DFT results

Crystal; Symmetry; Case; Functional; Remark; Result
2H-tungsten(IV) selenide; P63/mmc, hexagonal; P-H pair (P_Se–H_i), 2H polytype, at the measured lattice, charge 0, atom: P with 1 H at 1.41 Å, 3 W at 2.38 Å and 1 Se at 3.05 Å, part of the defect; r²SCAN; -; P Bader charge q (ground state) 0.02 e
bare (001)-oriented monoclinic HfO2 surface; -; ordered monolayer of the carboxylic acid C11H5F17O2 (R-COOH → RCOO* + H*, R = 1H,1H,2H,2H-perfluorodecyl, H* on a surface anion), areal density 1.9 nm⁻², 1-molecule supercell; optB88-vdW on rev-vdW-DF2 geometries; "this kind of calculation missed its lab check; such changes were mostly too negative; includes a rearrangement of the surface"; WF shift vs. uncoated substrate (flat-band vacuum-level step) -0.25 eV
gas-phase dissociative ionization e⁻ + MoO2Cl2(NMe3) → MoOCl2(NMe3)⁺ + O + 2 e⁻; -; -; ωB97M-V//ωB97X-D3(BJ); not checked against measurements; thermochemical threshold at 0 K 12.43 eV
Co; P63/mmc; cleavage through a sheet of Zn on Co sites in the (0001) plane, 4.78 Zn per nm² or 1 per 4 primitive cells of the plane, neutral cell, cut between atomic planes 1.98 Å apart; r2SCAN on rescaled PBEsol geometries; not checked against measurements; "change in rigid work of separation per Zn atom relative to the pure crystal -0.63 eV; critical cleavage stress σ_c for rigid separation, estimated at the PBEsol peak-stress opening 31.1 GPa; estimated change in peak cohesive stress (σ_max − σ_max,pure)/σ_max,pure at the PBEsol peak-traction opening -10.4 %"